First-principles data

[r2SCAN+rVV10] InSn2Se4 (space group I-42d): interband part of Im ε(ω) at a photon energy of 3 eV = 8.9, interband part of Im ε(ω) at a photon energy of 5 eV = 8.9
[r²SCAN] NdTiGe (space group P4/nmm, #129): interband part of Im ε(ω) at a photon energy of 0.5 eV = 11, interband part of Im ε(ω) at a photon energy of 0.75 eV = 22, interband part of Im ε(ω) at a photon energy of 1 eV = 19, interband part of Im ε(ω) at a photon energy of 1.25 eV = 15, interband part of Im ε(ω) at a photon energy of 1.5 eV = 14, interband part of Im ε(ω) at a photon energy of 2 eV = 17
[r²SCAN] Y2CoAl4Ge2 (space group I4/mmm, #139): interband part of Im ε(ω) at a photon energy of 0.5 eV = 17, interband part of Im ε(ω) at a photon energy of 0.75 eV = 16, interband part of Im ε(ω) at a photon energy of 1 eV = 21, interband part of Im ε(ω) at a photon energy of 1.25 eV = 21, interband part of Im ε(ω) at a photon energy of 1.5 eV = 21, interband part of Im ε(ω) at a photon energy of 2 eV = 19
[r²SCAN] Co2ZnGa2 (space group P4/mbm, #127): interband part of Im ε(ω) at a photon energy of 0.5 eV = 50, interband part of Im ε(ω) at a photon energy of 0.75 eV = 30, interband part of Im ε(ω) at a photon energy of 1 eV = 19, interband part of Im ε(ω) at a photon energy of 1.25 eV = 12, interband part of Im ε(ω) at a photon energy of 1.5 eV = 11, interband part of Im ε(ω) at a photon energy of 2 eV = 23
[r²SCAN] ZrPd6Al5 (space group Cmmm, #65): interband part of Im ε(ω) at a photon energy of 3 eV = 9.6, interband part of Im ε(ω) at a photon energy of 5 eV = 7.8
[r²SCAN] Mg3CuIn (space group C2/m, #12): interband part of Im ε(ω) at a photon energy of 3 eV = 8.2, interband part of Im ε(ω) at a photon energy of 5 eV = 2.1
[r²SCAN] Fe8As (space group I4/mmm, #139): interband part of Im ε(ω) at a photon energy of 0.5 eV = 89, interband part of Im ε(ω) at a photon energy of 0.75 eV = 61, interband part of Im ε(ω) at a photon energy of 1 eV = 42, interband part of Im ε(ω) at a photon energy of 1.25 eV = 33, interband part of Im ε(ω) at a photon energy of 1.5 eV = 26, interband part of Im ε(ω) at a photon energy of 2 eV = 21
[r2SCAN+rVV10] KAgZrTeSe2 (space group P2_1/m, #11): interband part of Im ε(ω) at a photon energy of 0.5 eV = 0.67, interband part of Im ε(ω) at a photon energy of 0.75 eV = 0.38, interband part of Im ε(ω) at a photon energy of 1 eV = 0.50, interband part of Im ε(ω) at a photon energy of 1.25 eV = 1.0, interband part of Im ε(ω) at a photon energy of 1.5 eV = 2.2, interband part of Im ε(ω) at a photon energy of 2 eV = 3.8